Simulation summary

Ba2Sr2Pd [P4/mmm] by HSE06 → average DOS within approximately ±0.2 eV of the Fermi level 0.608 states/eV per atom
Ti3TaC2N2 [P-6m2, hexagonal] by HSE06 → average DOS within approximately ±0.2 eV of the Fermi level 0.285 states/eV per atom
IrSn2 [I4/mcm] by rSCAN → average DOS within approximately ±0.2 eV of the Fermi level 0.329 states/eV per atom
Bi2Na [Fd-3m, cubic] by MS2 (remark: doubtful) → average DOS within approximately ±0.2 eV of the Fermi level 0.635 states/eV per atom